{"compound": "interstitial O near the interface of amorphous SiO2 on amorphous InGaZnO4 (model 2)", "system": "amorphous InGaZnO4 side of interface 2, depth 4.0 Å, bound to 2 In and 1 Zn in the +2 charge state, 2 In and 1 Zn in the -2 state", "method": "HISS", "remark": "one site in one model; a metastable level in HSE06; the defect moves or rebonds away from this site; not converged with the cell's size; its depth differs with its charge; the same calculation in HSE06 missed its lab check", "-1/-2 CTL referenced to the VBM of amorphous InGaZnO4 [eV]": 2.04}
{"compound": "missing O atom with N added, near the boundary of amorphous Al2O3 on amorphous InGaZnO4", "system": "1.2 Å from interface 1 on the amorphous Al2O3 side", "method": "HISS", "remark": "one site in one model; the passivant doesn't stay bonded at the defect; includes a wider rearrangement of the stack; an unsure charge correction; its depth differs with its charge; the same calculation in HSE06 missed its lab check", "+5/+4 CTL referenced to the VBM of amorphous InGaZnO4 [eV]": 1.20}